Calculated properties

compound, space group, case, functional, remark, result
bare Ir(111) surface, -, "band of the antisymmetric C-H stretch of CH3 bonded to C (4 modes per cell) at the reacting site after the step ZnEt* → Zn* + Et* (earlier: ZnEt2 dissociates at its bond to Et), in-plane cell area of 1.0 nm²", r²SCAN+rVV10, the product may have lower forms, mean length of the stretching bonds 1.099 Å
otherwise clean Ge(001)-2×1, -, "reaction SiCl3* → SiCl2* + Cl* (decomposition of an adsorbed fragment; the group's Cl moves to a surface Ge atom that is two bonds from its site, and its Si atom bonds to a surface Ge atom that is two bonds from its site) at the two atoms of one dimer (Ge-SiCl3 and Ge-Cl), 2.56 nm² cell", HSE06-D3(BJ)//r²SCAN+rVV10, "r2SCAN+rVV10 missed its lab check on barriers; a state with two lone dangling bonds may have a lower, spin-polarized form; the saddle may be that of another motion", activation barrier (largest rise from a minimum to a saddle) 1.26 eV; reverse barrier (largest rise from a minimum to a saddle) 0.77 eV
"amorphous HfO2 with 6.7 OH per nm², then modified (added HCl: 0.8 per nm²)", -, "recoil ejection of HfCl from the surface, kick along the outward normal to the group HfCl as a whole, which has 6 Hf-O bonds to the surface and whose Hf lies 3.26 Å below the highest atom, 1.19 nm² cell at 0 K, one trajectory after a recoil of 20.41 eV, the departing fragment being the kicked atoms with any ligands that hung on them, less any that have broken away", r²SCAN molecular dynamics, "may be off, as the trajectory didn't conserve energy well; a learned potential made the glass", force pulling the departing fragment back (at 125.8 fs) 3.05 eV/Å; force pulling the departing fragment back (at 154.3 fs) -2.16 eV/Å; force pulling the departing fragment back (at 182.8 fs) 1.55 eV/Å; force pulling the departing fragment back (at 212.8 fs) 2.91 eV/Å; force pulling the departing fragment back (at 245.8 fs) 4.67 eV/Å; force pulling the departing fragment back (at 283.3 fs) 4.84 eV/Å
the gas-phase dissociation MoCl(NCMe)2 → Mo(NCMe)2 + Cl, -, NCMe: acetonitrile, CCSD(T)//ωB97X-D3(BJ), not checked against measurements; some of this molecule's thresholds have a large triples correction, bond dissociation energy at 0 K 4.66 eV
Al-Ti compound Al₃Ti, I4/mmm, "randomly distributed Ti_Al substitutional defects, Strukturbericht D0_22, 12.0 per 100 sites (16% on the Al sublattice), moments initially set parallel", PBEsol, from only two cells; relaxed without spin, typical distance from Ti to the nearest Ti 2.80 Å; typical distance from Ti to the nearest Al 2.72 Å; typical distance from Al to the nearest Al 2.74 Å
ordered AlSb₀.₅As₀.₅, P-4m2, "Se incorporated on the As sublattice (Se_{As}), ordered alloy", r²SCAN+rVV10, -, Bader charge of the Se atom (defect charge +1) -1.57 e
Al(N(CH3)2)(acac) adsorbed on Al-terminated Ni2Al3(10-11), -, acac: acetylacetonate, RPBE//rev-vdW-DF2, the same calculation in rev-vdW-DF2 missed its lab check, "formation energy (against Al(s), CH4(g), H2O(g), NH3(g) and H2(g)) 5.95 eV"
the aqueous cleavage of the Ta-O bond of TaO(OH)2-OTaO(OH)2 (a cluster model of Ta2O5) by acetic acid, -, "3 further explicit waters, etchant at 1 mol/L, a path on which the metal first binds the new group", ωB97M-V/SMD//B3LYP-D4, "this method missed its lab check; the change with temperature is unreliable; the metal has fewer neighbors than in many solids, so may react far more easily than its film; the metal may hold too few waters; ωB97M-V's barriers on metals are below measured ones; forms with a further bridge, which can be much lower, were left out", "Gibbs energy barrier at 80 °C (largest rise from the reactants or any minimum reached first) 54.4 kJ/mol; log10 of the Eyring rate per bond in s⁻¹ (80 °C, 1 mol/L of etchant) 4.8"
"SiH₂I₂* → SiHI₂* + H*, Ni/Si-terminated NiSi(111), 1.9 Me-amd nm⁻² precoverage", -, "1.54 nm² cell, Me-amd: N,N'-dimethylacetamidinate", optB88-vdW//rev-vdW-DF2, "the same calculation in rev-vdW-DF2 missed its lab check on clean surfaces' barriers; a pose with a barely broken bond is lower; an adsorbed state may be short-lived; it may split as it lands; the layer rearranges into a higher form than its reference, and a lower one may exist; the search may have missed a lower arrangement of the layer; getting through the layer probably has a higher barrier; only an estimate, as no saddle converged", activation barrier from the adsorbed reactant 0.35 eV
O on N's site with added H near the interface of Si3N4 on the polar faces of GaN, -, "6.0 Å inside GaN from interface 2, Si₃N₄/GaN on the (000-1) N face", HSE06, one site in one model, net spin moment (charge state 0) 0.00 μB
a-In-Ga-O (cation ratio In:Ga = 2:1), -, "O atom (bonded to 4 In; 3.12 Å from the defect) at an O vacancy holding two H (charge 0; as two H on metals; the missing O was bonded to 2 In and 2 Ga; nearest metals In at 1.9 Å, Ga at 2.1 Å, In at 2.1 Å, Ga at 2.9 Å and Ga at 3.4 Å)", LAK on r²SCAN geometries, such values missed their lab check; a learned potential made the glass; includes a lasting rearrangement of the glass, quadrupole coupling C_Q of ¹⁷O 1.45 MHz
reaction Rh(acac)(cod)* + H* → Rh(cod)* + Hacac* on Rh(111) precovered with 5.1 H per nm², -, "1.57 nm² cell, Hacac: acetylacetone (enol), acac: acetylacetonate, cod: 1,5-cyclooctadiene", rev-vdW-DF2, "this method missed its lab check on clean surfaces' barriers; a lower path, on which other bonds change too, may exist", activation barrier from the separately adsorbed reactants 1.26 eV
low-density amorphous structure of InGaZnO₄ at 4.75 grams per cubic centimetre, -, "O atom (bonded to 2 In and 2 Zn; 3.93 Å from the defect) at an O vacancy (charge +2; the missing O was bonded to 2 In and 1 Ga; nearest metals Ga at 2.1 Å, In at 2.3 Å, In at 3.2 Å, In at 3.2 Å and Zn at 4.0 Å)", HSE06 on r²SCAN geometries, such values missed their lab check; a learned potential made the glass; includes a lasting rearrangement of the glass, quadrupole coupling C_Q of ¹⁷O 2.20 MHz
gaseous Ti(OMe)4(OMe2), -, name: (dimethyl ether)tetramethoxotitanium, ωB97M-V//ωB97X-D3(BJ), -, change in the cation's energy on relaxing from the neutral's geometry -1.11 eV
aqueous Si-Si hydrolysis in SiGe modeled as the Si(OH)₃-Si(GeH₃)₃ cluster, -, "direct mechanism in pure water, no adduct, 3 extra explicit H2O", LC-ωPBE-D3(BJ)/SMD//B3LYP-D4, this method missed its lab check, "Gibbs energy barrier at 25 °C (largest rise from the reactants or any minimum reached first) 96.8 kJ/mol; log10 of the Eyring rate per bond in s⁻¹ (25 °C, in pure water) -4.2"
amorphous InGaZnO_x (In/Ga/Zn molar ratio 10/1/1), -, "O atom (bonded to 2 In and 1 Ga; to 3 In and 1 Ga without the defect; 3.21 Å from the defect) at an O vacancy holding two H (charge +2; as one H on metal and a hydroxyl; the missing O was bonded to 2 Ga and 1 Zn; nearest metals Ga at 1.8 Å, Zn at 1.9 Å, Ga at 2.8 Å, Ga at 3.2 Å and In at 3.5 Å)", LAK on r²SCAN geometries, such values missed their lab check; a learned potential made the glass, quadrupole coupling C_Q of ¹⁷O 4.18 MHz
MoP (molybdenum phosphide), P-6m2, "Cr solute, chemical-potential range limited by precipitation of the pure elements or by vacancies forming spontaneously, without other compounds as competing phases", optB86b-vdW on r²SCAN geometries, the same calculation in r2SCAN missed its lab check, "equilibrium activation energy of diffusion by Mo vacancies, from its most stable site (Mo-rich) 6.14 eV; equilibrium activation energy of diffusion by Mo vacancies, from its most stable site (P-rich) 4.77 eV"
4H-SiC, P63mc, "La on C's site, 4H polytype, hexagonal (h) C site, charge +2, 1 unpaired electron, La relaxed off the site", PBEsol, "from a small supercell, whose images affect the defect strongly", distance from La to Si (the nearest Si among the neighbors of La and of its starting site) 2.58 Å; distance from La to C (the nearest C among the neighbors of La and of its starting site) 2.64 Å; distance from La to C (the 2nd nearest C among the neighbors of La and of its starting site) 2.65 Å; distance from La to Si (the 2nd nearest Si among the neighbors of La and of its starting site) 2.66 Å; distance from La to Si (the 3rd nearest Si among the neighbors of La and of its starting site) 2.67 Å; distance from La to C (the 3rd nearest C among the neighbors of La and of its starting site) 2.70 Å
the gas-phase protolysis Pt(CH3)2(CO)2 + HCOOH → Pt(HCOO)(CH3)(CO)2 + CH4, -, -, ωB97X-D3(BJ), -, Pt-O distance (new bond in the first product) 2.02 Å; Pt-O Mayer bond order (new bond in the first product) 0.57; Hirshfeld charge on the Pt in the first product 0.35 e; H-C distance (new bond in the second product) 1.10 Å; H-C Mayer bond order (new bond in the second product) 1.00
"thermal ALD of Cu on Cu(111) from Cu(P(CH3)3)Cp, then CH3CH2I, then H2", -, "doses: 10 Pa for 2 s then 100 Pa for 10 s then 100 Pa for 10 s, with 5 s purges", a mean-field microkinetic model on optB88-vdW//rev-vdW-DF2 (worse than guessing on published processes), "this model missed its lab check; the precursor already loosens a ligand as it lands; the model has no sink for the precursor's carbon, so any that stays limits growth", lowest temperature of the ALD window (scanned from 50 to 400 °C) 125 °C
cubic SrTiO3 (Pm-3m) with Sb on 6.25% of the Ti sites (1.0×10²¹ cm⁻³), -, "periodic array of neutral dopants, at the undoped r2SCAN lattice, no spin-orbit coupling", HSE06 on r²SCAN geometries, not checked against measurements; forms that distort the whole host were lower, shift of the valence band edge on doping (aligned at the host's cores) -0.087 eV; spectral weight kept by the valence band edge 99 %; share of the valence band edge on Sb 0.0 %; shift of the conduction band edge on doping (aligned at the host's cores) 0.077 eV; spectral weight kept by the conduction band edge 90 %; share of the conduction band edge on Sb 0.1 %
gas-phase dissociative electron attachment e⁻ + WO2(NEt2)2 → WO(NEt2)2⁻ + O, -, -, PBE0-D3(BJ)//ωB97X-D3(BJ), not checked against measurements, thermochemical threshold energy at 0 K 6.87 eV
AlN (aluminum nitride), -, "Al interstitial (Alᵢ), N↑ − N↓ equivalent to 0 μB at q = +3 and 1 μB at q = +2, higher-lying local minimum at q = +2", HISS, one charge is never the lowest (negative U); such values missed their lab check, vertical emission energy if radiative (electron capture at charge +3) 0.69 eV; vertical photoionization energy (electron release from charge +2) 4.15 eV; vertical emission energy if radiative (hole capture at charge +2) 2.47 eV; vertical photoionization energy (hole release from charge +3) 5.93 eV
amorphous InGaZnO_x (In/Ga/Zn molar ratio 3/2/1), -, "O atom (neighbours Ga at 2.08 Å (which has 4 O), In at 2.09 Å (5 O), In at 2.14 Å (5 O), In at 2.50 Å (6 O); 2.47 Å from the defect) at an O vacancy (charge +2; the missing O was bonded to 1 In, 1 Ga and 1 Zn; nearest metals Ga at 2.2 Å, In at 2.5 Å, Zn at 2.6 Å, In at 3.1 Å and Ga at 3.5 Å), broadened by 1 eV, energy scale aligned to the experimental peak of ZnO", r²SCAN with a full core hole, not checked against measurements; a learned potential made the glass, peak cross-section of the O K-edge absorption (1st of 4 peaks) 1.32 Mb; peak cross-section of the O K-edge absorption (2nd of 4 peaks) 0.58 Mb; peak cross-section of the O K-edge absorption (3rd of 4 peaks) 0.84 Mb; peak cross-section of the O K-edge absorption (4th of 4 peaks) 0.39 Mb
one F atom replacing one O atom in amorphous In-Ga-Zn oxide (In:Ga:Zn atomic ratio 1:3:2), -, "at the oxygen site whose three bonds to gallium measured 1.87, 1.87 and 1.88 Å before defect formation", HSE06, a learned potential made the glass; not checked against measurements; one site in one model; one of its charges may have a lower form, transition level below conduction band (+1/-1) -0.69 eV
gas-phase adduct of WBr₂F₃ with HF preceding protonolysis to WBrF₄ and HBr, -, in the doublet electronic state, PW6B95-D3(BJ)//ωB97X-D3(BJ), not checked against measurements; strong spin-orbit coupling is left out, enthalpy at 298 K relative to the separated reactants -41.7 kJ/mol
gas-phase conversion of GeCl₂F₂ to GeClF₃ via protonolysis by HF with release of HCl, -, -, ωB97X-D3(BJ), -, reaction entropy at 298 K and 1 bar -1.4 J/(mol K); zero-point contribution to the reaction enthalpy -3.9 kJ/mol
Nb, Im-3m, "pair of hydrogen and oxygen interstitials, separated by 3.74 Å, 1 host atom adjacent to both, 4 Nb around H, 6 Nb around O, 108-site supercell", RPBE on rescaled r²SCAN geometries, not checked against measurements, binding energy (positive if they attract) 0.006 eV
reaction AlCl3* → AlCl2* + Cl* on Al-terminated RuAl(100) precovered with 2.5 Me-amd per nm², -, "1.61 nm² cell, Me-amd: N,N'-dimethylacetamidinate", optB88-vdW//rev-vdW-DF2, "the same calculation in rev-vdW-DF2 missed its lab check on clean surfaces' barriers; the barrier may be too high, as the path starts above the reactants' lowest state; the saddle has no imaginary mode on a rigid slab", energy of the transition state relative to the gas-phase reactant -2.02 eV
SiO2 on Si0.75Ge0.25(001) strained to Si, -, "Si dangling bond (backed by two Si and one Ge, a centre of the Pb family) with Al in place of the Si near the interface, 0.9 Å into the Si0.75Ge0.25 from interface 1", HISS, one site in one model; shallow levels aren't counted, stable charge across the gap of Si0.75Ge0.25 0.00 e
"single Mg adatom on Si(100)-(2×1), with one OH and one H on each dimer, and every OH on the same side of the row", -, -, transition-state theory on PBEsol, "the same calculation in r2SCAN+rVV10 missed its lab check on barriers; the adatom is only metastable, as it can react with the surface; the prefactor is assumed, and may be tenfold off", rate per path of hopping in the second easiest direction (25 °C) 0.0046 s⁻¹; rate per path of hopping in the second easiest direction (100 °C) 6.4 s⁻¹; rate per path of hopping in the second easiest direction (250 °C) 26000 s⁻¹; rate per path of hopping in the second easiest direction (400 °C) 2.8e+06 s⁻¹
alpha-As₂Se₃, -, "Ca incorporated on the As sublattice (Ca_{As}), 4e site, 3 × Se at avg. 2.42 Å, all Δμ = 0 vs. the pure elements", rev-vdW-DF2 with HSE06 band edges, not checked against measurements, formation energy with Fermi level in mid gap -2.76 eV; most stable charge with Fermi level in mid gap -1 e